Computed values

| compound | symmetry | system | functional | density of electronic states g(E) within roughly 0.2 eV on either side of the Fermi level [states/eV per atom] | strain energy [meV/atom] | σ (uniaxial, tension positive) [GPa] |
|---|---|---|---|---|---|---|
| CoAgInBi intermetallic | Pmn21, No. 31 | [100] axis strained by -2.25%, remaining dimensions unchanged | LDA | 0.550 | 4.241 | -3.170 |